DFT results

At the RPBE level, the (001) surface of Ti2AlGe3 [Amm2] shows a CO adsorption energy using the revised PBE functional of Hammer, Hansen and Nørskov of -1.01 eV, a DFT (RPBE) adsorption energy for C* of 2.25 eV and a difference in adsorption energy (C minus CO) calculated with the RPBE functional of 3.26 eV. According to RPBE, a (011̄2)-oriented surface of Zr₈C₅ [R3̄m, No. 166] has a CO adsorption energy using the revised PBE functional of Hammer, Hansen and Nørskov of -3.458 eV. At the RPBE level, a (101̄1)-oriented surface of Chevrel-phase PbMo₆S₈ shows a CO adsorption energy using the revised PBE functional of Hammer, Hansen and Nørskov of -0.97 eV. According to RPBE, a (100)-oriented surface of Ga₅Ge [Cmmm, No. 65] (remark: relaxed again to a volume 9% larger than its try's) has a CO adsorption energy using the revised PBE functional of Hammer, Hansen and Nørskov of 0.00 eV. At the RPBE level, a (001)-oriented surface of LiNi₄Cu₇ [P4mm, No. 99] shows a CO adsorption energy using the revised PBE functional of Hammer, Hansen and Nørskov of -0.78 eV, a COOH adsorption energy using the revised PBE functional of Hammer, Hansen and Nørskov of -1.03 eV and a DFT-RPBE adsorption energy of CO relative to that of COOH of 0.25 eV. At the RPBE level, a (110)-oriented surface of Pd₂Au₃In₃ [P4/mmm, No. 123] (remark: relaxed again to a volume 8% larger than its try's) shows a CO adsorption energy using the revised PBE functional of Hammer, Hansen and Nørskov of -0.40 eV, a COOH adsorption energy using the revised PBE functional of Hammer, Hansen and Nørskov of 0.13 eV and a DFT-RPBE adsorption energy of CO relative to that of COOH of -0.53 eV. At the RPBE level, a (201̄)-oriented surface of Fe₃Sn₄ [C2/m, No. 12] shows a CO adsorption energy using the revised PBE functional of Hammer, Hansen and Nørskov of -1.00 eV, a COOH adsorption energy using the revised PBE functional of Hammer, Hansen and Nørskov of 0.03 eV and a DFT-RPBE adsorption energy of CO relative to that of COOH of -1.03 eV. At the RPBE level, the (01-12) surface of PdAu [R-3m] shows a CO adsorption energy using the revised PBE functional of Hammer, Hansen and Nørskov of -1.18 eV, a COOH adsorption energy using the revised PBE functional of Hammer, Hansen and Nørskov of -0.30 eV and a DFT-RPBE adsorption energy of CO relative to that of COOH of -0.87 eV. According to RPBE, a (0001)-oriented surface of Bi₂GaSe₄ [R3̄m, No. 166] has a CO adsorption energy using the revised PBE functional of Hammer, Hansen and Nørskov of -0.01 eV. At the RPBE level, KPtSn₃ [I4mm, No. 107] (remark: −0.95 eV and −1.08 eV on other faces) shows a CO adsorption energy using the revised PBE functional of Hammer, Hansen and Nørskov of -0.78 eV. At the RPBE level, a (103)-oriented surface of CaPd₂P₂ [I4/mmm, No. 139] (slab: large) shows a CO adsorption energy using the revised PBE functional of Hammer, Hansen and Nørskov of -0.496 eV. At the RPBE level, a (102)-oriented surface of Pd₄ZnSi [Pmc2₁, No. 26] shows a CO adsorption energy using the revised PBE functional of Hammer, Hansen and Nørskov of -1.19 eV, a COOH adsorption energy using the revised PBE functional of Hammer, Hansen and Nørskov of -0.29 eV and a DFT-RPBE adsorption energy of CO relative to that of COOH of -0.90 eV. At the RPBE level, a (101)-oriented surface of L10 CoPt (slab: large) shows a CO adsorption energy using the revised PBE functional of Hammer, Hansen and Nørskov of -1.22 eV. At the RPBE level, a (100)-oriented surface of AgIn [Pnma, No. 62] (remark: relaxed again to a volume 9% larger than its try's) shows a CO adsorption energy using the revised PBE functional of Hammer, Hansen and Nørskov of -0.02 eV, a COOH adsorption energy using the revised PBE functional of Hammer, Hansen and Nørskov of 0.26 eV and a DFT-RPBE adsorption energy of CO relative to that of COOH of -0.27 eV. At the RPBE level, a (001)-oriented surface of Ti₂VMo₂ [I4/mmm, No. 139] (slab: large) shows a CO adsorption energy using the revised PBE functional of Hammer, Hansen and Nørskov of -2.866 eV.